formula, case, theory, remark, surface-normal component of the infrared intensity per cell [km/mol]
hydroxylated (101) face of α-cristobalite SiO2 with 4.9 OH nm⁻² present as single silanols, "band of the rock of CH3 bonded to C (mixed with the skeletal bend at C bonded to three C and N; the 4th highest in wavenumber of 4 such; one mode per cell) at the reacting site after the step O-H* + Mo(NtBu)2(NMe2)2 → O-Mo(NtBu)2(NMe2)* + HNMe2, lateral cell size 1.6 nm²", rev-vdW-DF2, "not checked against measurements; the product may have lower forms; less sure, as it couples to atoms that were held", 0.1
hydrogen-covered 2×1 silicon (001) surface, "band of the rock of BH2 bonded to Ge and Si (mixed with the bend of SiH bonded to three Si; one mode per cell) at the reacting site after the step BH3(g) + H* → BH2* + H2(g) (at a surface Ge atom next to Si), lateral cell size 2.4 nm²", rev-vdW-DF2, not checked against measurements; the product may have lower forms, 0.1